DFT results

| Formula | Symmetry | Theory | Result |
|---|---|---|---|
| full-Heusler Co$_{2}$CrAl | - | DFT-r2SCAN | plasma frequency 2.87 eV; root-mean-square Fermi velocity 2.63 ×10⁵ m/s; product of resistivity and mean free path 16.8 ×10⁻¹⁶ Ω m²; current spin polarisation P 100 % |
| TlAgPuS$_{3}$ | Cmcm | DFT-r2SCAN | magnetic moment per atom 0.67 μB/atom |
| V2Co9Zn | P4/mmm | DFT-r2SCAN | L* value 85; CIELAB a* (+ red, − green) 1; b* 3; C*$_{ab}$ 3 |
| Y11Sn10 | I4/mmm | DFT-r2SCAN | B$_{0}$ 67 GPa |
| CsTiP$_{2}$S$_{8}$ | Cc | r2SCAN+rVV10 shifted to the HSE06 gap | calculated absorption onset relative to the band gap 0.02 eV; direct absorption edge (α = 10 μm⁻¹) 2.74 eV; linear absorption coefficient (direct transitions, 589 nm) 0.00 per μm; ideal solar conversion efficiency of a 0.5 micron thick PV cell without phonon-assisted absorption 13.4 % |
| YSbAs$_{2}$ | Pm | r2SCAN+rVV10 | L* value 80; CIELAB a* (+ red, − green) -1; b* 5; C*$_{ab}$ 5 |
| Zr$_{2}$Ni$_{9}$Sn | P4/mmm | DFT-r2SCAN | reflectivity (450 nm) 55 %; reflectivity (550 nm) 61 %; reflectivity (633 nm) 66 %; reflectivity (650 nm) 66 % |
| Nb$_{2}$Se$_{3}$ | C2/m | r2SCAN+rVV10 | closest Nb–Se contact distance 2.57 Å |